{"formula": "Sb2Se2Te", "sg": "R-3m", "xc": "HSE06+D3", "calculated minimum direct energy gap [eV]": 0.878}
{"formula": "MgIn2HfO6", "sg": "R-3", "xc": "HSE", "a [Å]": 5.412, "unit cell dimension c [Å]": 14.63, "crystal density [g/cm3]": 7.093, "average nearest-neighbour interatomic distance [Å]": 2.085, "smallest first-neighbour distance of oxygen [Å]": 2.081, "longest O bond length in the first coordination shell [Å]": 2.361}
{"formula": "Zn3Be2S4Se", "sg": "I-4m2", "xc": "r²SCAN", "atomic volume [Å^3/atom]": 18.0}
{"formula": "LaY2B6", "sg": "R-3m", "case": "+1% biaxial strain in the (0001) plane", "xc": "r²SCAN", "atomic volume [Å^3/atom]": 13.1}
{"formula": "InAl6P7", "sg": "R3m", "case": "uniaxial strain ε = +1% along [11-20]", "xc": "GGA-PBEsol", "me* [m₀]": 0.34}
{"formula": "HfAl2F8", "sg": "C2/m", "case": "(010)-plane biaxial strain: +2%", "xc": "GGA-PBEsol", "atomic volume [Å^3/atom]": 14.1}
{"formula": "ordered PbGe0.25Si1.75", "sg": "P3m1", "case": "2 GPa", "xc": "GGA-PBEsol", "atomic volume [Å^3/atom]": 24.4}
{"formula": "molybdite (molybdic anhydride)", "case": "(010)-plane biaxial strain: +1.6%", "xc": "r2SCAN+rVV10", "longest O bond length in the first coordination shell [Å]": 1.941, "relative change in the (010) interplanar spacing [%]": -0.492}
{"formula": "Pt3Ni", "sg": "P4/mmm", "xc": "MS-B86bl", "magnetic moment per atom [μB per atom]": 0.46}
{"formula": "ZrSnS2Se2", "sg": "P3m1", "case": "(0001)-plane biaxial strain: +1.2%", "xc": "rev-vdW-DF2", "calculated bandgap [eV]": 0.48}
{"formula": "zirconium(IV) molybdate", "sg": "P-3m1", "case": "1.5 GPa", "xc": "HSE", "calculated bandgap [eV]": 4.50}
{"formula": "Zn3Al4Ga", "sg": "R-3m", "case": "+3.6% [1-100]/[11-20] shear strain", "xc": "r²SCAN", "DOS within ~0.2 eV of EF [states/eV per atom]": 0.326, "energy relative to the unstrained structure [meV atom⁻¹]": 1.254, "σ_shear [GPa]": 0.761}
{"formula": "Zn3Hg2S4Te", "sg": "Imm2", "case": "(001)-plane biaxial strain: +1.6%", "xc": "r²SCAN", "energy relative to the unstrained structure [meV atom⁻¹]": 2.359, "mean in-plane stress σ∥ (positive = tensile) [GPa]": 1.021}
{"formula": "CsBiSe2", "sg": "R3m", "xc": "LDA", "bulk modulus K [GPa]": 39}
{"formula": "ZnNbVO6", "sg": "Cm", "xc": "GGA-PBEsol", "me* [m₀]": 2.33}
{"formula": "TiGeO4", "sg": "I-4m2", "xc": "r²SCAN", "bulk modulus K [GPa]": 204}